Simulation summary

According to HSE06, ZnGe7As2 [I-4m2] has a theoretical energy gap of 0.16 eV.
According to Boltzmann equation in r2SCAN, beryllium silicate (Be2SiO4) [Pnma] has a wave-like tunneling fraction of the lattice thermal conductivity at 300 K from the Boltzmann transport equation with r2SCAN of 0.78 %, a κ_L anisotropy (max/min) at 300 K from the r²SCAN phonon BTE of 1.54, a lattice thermal conductivity along the least conductive direction at 300 K (r2SCAN) of 53.8 W/m-K, a mean relative spectral width of the phonon modes at 300 K from Boltzmann transport theory at the r²SCAN level of 0.38 % and a mean κ_lat at T = 300 K obtained by solving the phonon Boltzmann equation with r2SCAN force constants of 64.34 W/m-K.
According to HSE06, Na3In2Hf4N8F [P-3m1] has a theoretical energy gap of 3.68 eV.
According to HSE06, NaAlSbAs3 [Pnma] has a theoretical smallest direct band-gap energy E_g,dir of 0.57 eV.
According to r2SCAN, ScHTe [P-6m2] has a net magnetic moment μ of 0.00 Bohr magnetons per atom.
At the the Bethe-Salpeter equation (on r2SCAN's bands, from G0W0's gap) level, BaYInWO6 [R3m] shows a theoretical lowest dipole-allowed excitonic transition energy (using the G_0W_0 gap) of 2.93 eV.
According to r2SCAN, chromium telluride (Cr3Te4) [Pm-3m] has a ΔH_f of -0.25 eV atom⁻¹.
At the r2SCAN+U level, MgMn(CO3)2 [R-3] shows a ΔH_f of -2.08 eV atom⁻¹.
At the r2SCAN level, the (1 0 2) face of cobalt titanium nitride (CoTiN2) [I-42d] shows a γ_surf of 1.84 J/m².
At the r2SCAN level, Na4TeO5 [P-1] shows a ΔH_f of -1.70 eV atom⁻¹.
At the r2SCAN level, the (211) surface of SnGeSi2 [I-42d] (remark: may be polar) shows a γ_surf of 1.17 J/m².
According to r2SCAN+rVV10, chromium trioxide (CrO3) [Pnma] has a net magnetic moment μ of 0.00 Bohr magnetons per atom.
According to r2SCAN+rVV10, CsSbTe4 [C2/c] has a theoretical energy gap of 0.56 eV.
At the r2SCAN+D4 level, niobium diselenide (NbSe2) [R-3m] shows a G of 20 GPa and an E-modulus of 51 GPa.
At the isotropic Eliashberg theory in r2SCAN level, Mg3B5C [P-6m2] (spin-orbit: if heavy) shows an isotropic Eliashberg T_c (r2SCAN, SOC-corrected where applicable) of 4.9 K.
According to r2SCAN, TiWGe2Si2 [F222] has a V/N of 14.6 A^3/atom.
At the r2SCAN level, the In-Ga compound In6Ga [P4/mmm] shows a hyperbolic bandwidth of 0.00 eV, a C* value in CIELAB colour space of 0.0, a color coordinate L* of 95, a CIELAB a* of 0.00, a b* value of 0.0 and a smallest principal value of ħω_p of 7.40 eV.
According to PBEsol, the (10-14) surface of ScHfC2 [R-3m] has a γ_surf of 1.77 J/m².
At the r2SCAN level, LiSi6C6 [P3m1] shows a ΔH_f of -0.25 eV atom⁻¹.
According to HSE06, Cu2CdBS3Br [Pmn21] (remark: with a line 85% as strong at 840 cm⁻¹) has a wavenumber of the most intense infrared band calculated with HSE06 of 762 1/cm.
Experimentally, GaAs (F-43m) has a thermal conductivity of 0.46 W/(cm K), or 46 W/(m K) (300 K). At the r2SCAN level, wurtzite GaAs [P63mc] (temperature: 300) shows a largest eigenvalue of κ_lat (r2SCAN, phonon BTE, T = 300 K) of 38.58 W/m-K, an isotopically pure average lattice thermal conductivity at 300 K (r2SCAN, BTE) of 38.77 W/m-K, a four-phonon contribution to the total scattering rate of heat-carrying phonons at 300 K (BTE, r2SCAN) of 10.4 %, a κ-weighted median phonon MFP (r2SCAN, BTE, 300 K) of 144.9 nm, a lattice thermal conductivity along the a axis at 300 K from the Boltzmann transport equation with r2SCAN of 38.58 W/m-K and a lattice contribution to the thermal conductivity along b at 300 K (Boltzmann transport, r2SCAN meta-GGA) of 38.58 W/m-K.
At the r2SCAN level, hafnium tin oxide (HfSnO4) [Cmmm] (temperature: 300) shows a lattice thermal conductivity along the c axis at 300 K (BTE, r2SCAN) of 46.20 W/m-K.
At the HISS level, GaSi2PO2N4 [I-42d] shows a theoretical HISS band gap of 5.59 eV and a theoretical E_g^dir − E_g (HISS) of 0.65 eV.
At the r2SCAN+rVV10 level, Ni5SiTe2 [I4/mmm] shows a V/N of 15.6 A^3/atom.